Computed values

We ran r2SCAN on the Ba_Hf-H_i complex in m-HfO2 (net charge -3, at the O lattice position having 3 Hf atoms 2.04 to 2.14 Å away) (remark: such values missed their lab check) and found that its initial-state ΔBE(O 1s) vs. defect-free crystal (single atom at r = 3.1 Å from defect center) is -0.92 eV, its initial-state ΔBE(O 1s) vs. defect-free crystal (single atom at r = 3.2 Å from defect center) is -0.89 eV, its initial-state ΔBE(O 1s) vs. defect-free crystal (single atom at r = 3.3 Å from defect center) is -0.79 eV, its initial-state ΔBE(O 1s) vs. defect-free crystal (single atom at r = 3.4 Å from defect center) is -0.68 eV, its initial-state ΔBE(O 1s) vs. defect-free crystal (single atom at r = 3.6 Å from defect center) is -0.49 eV and its initial-state contribution to the O 1s XPS binding-energy shift from the pristine crystal, averaged over 2 atoms 4.0 Å from the defect centre is -0.98 eV.